Formula & System & Theory & Remark & Result \\
\hline
N on O's site in amorphous InGaZnO4 & at an O site originally bonded to Ga at 1.92 Å, Zn at 2.00 Å, Ga at 2.11 Å, In at 2.25 Å & HISS & a learned potential made the glass; not checked against measurements, and a related check on crystals missed; a single hole may be bound too weakly; one site in one model & effective correlation energy U -0.10 eV \\
am-Ga₂O₃ & Ga atom (bonded to 5 O; 3.93 Å from the defect) at an O vacancy holding one H (charge -1; as H on metal; the missing O was bonded to 4 Ga; nearest metals Ga at 1.9 Å, Ga at 2.1 Å, Ga at 2.2 Å, Ga at 2.3 Å and Ga at 3.2 Å) & DFT (r2SCAN) & not checked against measurements; a learned potential made the glass; metals trap two of the electrons, and in HSE06 such forms are almost never as stable as charge +1; without the cell's charged background, about 0.2 eV higher per unit of positive charge; with the core hole its sign may differ & initial-state Ga 1s binding-energy shift (relative to its element's mean in the defect-free film) -0.28 eV; initial-state Ga 1s binding-energy shift (relative to the same atom without the defect) -0.06 eV \\